Calculated properties

WO₂Cl₂* + SiCl₃* → WO₂Cl* + SiCl₄* on tetragonal WSi₂(112) (Si termination) / RPBE//rev-vdW-DF2 (remark: a lower path, on which other bonds change too, may exist; a much lower path may exist; further bonds break past the saddle) / activation barrier from the separately adsorbed reactants: 1.52 eV
reaction Ir(EtCp)(cod)* + O* → Ir(cod)* + cyclo[C(CH2CH3)(O)CHCHCHCH]* on Ir(111), cod: 1,5-cyclooctadiene / RPBE//rev-vdW-DF2 (remark: DFT didn't follow the whole path) / activation barrier from the separately adsorbed reactants: 0.96 eV
Al(CH₃)₂ClI* + TiI₃* -> Ti(CH₃)I₃* + Al(CH₃)ClI* on Al-terminated Al₃Ti (110) / r2SCAN+rVV10//rev-vdW-DF2 (remark: the same calculation in rev-vdW-DF2 missed its lab check; may include the slab's own magnetism; only an estimate, as no saddle converged) / activation barrier from the separately adsorbed reactants: 0.93 eV
the reaction Al(CH3CH(CH2)CH3)* + H* → Al* + CH3CH(CH3)CH3* on Al/Sc-terminated Al3Sc(111) / optB88-vdW//rev-vdW-DF2 (remark: the same calculation in rev-vdW-DF2 missed its lab check) / activation barrier from the separately adsorbed reactants: 2.04 eV
surface reaction NH₃(ads) + I(ads) → NH₂(ads) + HI(ads) on N-terminated ε-TaN(10-11) / rev-vdW-DF2 (remark: this method missed its lab check) / activation barrier from the separately adsorbed reactants: 2.24 eV
protonation of adsorbed acac by CH₃OH* to form Hacac* and CH₃O* on Mo(111), Hacac: acetylacetone (enol), acac: acetylacetonate / r2SCAN+rVV10//rev-vdW-DF2 (remark: the same calculation in rev-vdW-DF2 missed its lab check; the saddle has no imaginary mode on a rigid slab) / activation barrier from the separately adsorbed reactants: 0.13 eV
the reaction CH3C(O)NCH2* + O* → CH3C(O)NCH* + OH* on Co(0001) / r2SCAN+rVV10//rev-vdW-DF2 (remark: the same calculation in rev-vdW-DF2 missed its lab check) / activation barrier from the separately adsorbed reactants: 0.90 eV
reaction Ru(C2H5)Cp(CO)2* + O* → Ru(CH3CH)Cp(CO)2* + OH* on Ru(10-15) / rev-vdW-DF2 (remark: this method missed its lab check) / activation barrier from the separately adsorbed reactants: 2.55 eV